* Sc2Pd9Cu [P4/mmm]: DFT-r2SCAN stiffness coefficient c11 198 GPa, stiffness coefficient c12 146 GPa, stiffness coefficient c13 145 GPa, stiffness coefficient c33 204 GPa, stiffness coefficient c44 81.8 GPa, stiffness coefficient c66 81.8 GPa
* Cl2CsO3SeTm [P2_1/c, #14]: DFT-r2SCAN stiffness coefficient c11 101 GPa, stiffness coefficient c12 21.7 GPa, stiffness coefficient c13 10.2 GPa, stiffness coefficient c22 99.1 GPa, stiffness coefficient c23 5.8 GPa, stiffness coefficient c33 28.5 GPa